Within SOGGA, Cr3Si-type Mo<sub>3</sub>Si is found to have a density of states within about 0.4 eV of the Fermi level of 0.488 states/eV per atom.

Pb substituting for Pt in CaPt2O4 (space group P42/mmc) (1 in 8) was studied in MS-B86bl (remark: doubtful: it includes the strain energy of another functional's geometry), where its substitution energy equals 0.03 eV.

Within DFT (PBEsol), the (11-20) surface of BaIrIn2 (space group R3m) (9.3 Å film) is found to have a work function of 3.34 eV.

Within r2SCAN meta-GGA, Nb2BAs (space group P63/mmc) is found to have a calculated band gap of 0.00 eV.